| formula | space group | method | result |
|---|---|---|---|
| Sr4Ir4AlGaSi2 | I4mm, no. 107 | DFT-r2SCAN | volumetric mass density 7.506 g/cc; average nearest-neighbor distance 2.683 Å; unit cell dimension a 6.011 Å; length of lattice vector c 15.58 Å; average distance d$_{avg}$ from Ga to the 4 nearest atoms 2.540 Å; average distance d$_{avg}$ from Al to the 4 nearest atoms 2.481 Å |
| Ta$_4$Ni$_3$ | P6/mmm | DFT-r2SCAN | volumetric mass density 14.67 g/cc; average nearest-neighbor distance 2.546 Å; unit cell dimension a 4.863 Å; length of lattice vector c 4.974 Å; average distance d$_{avg}$ from Ni to the 4 nearest atoms 2.432 Å |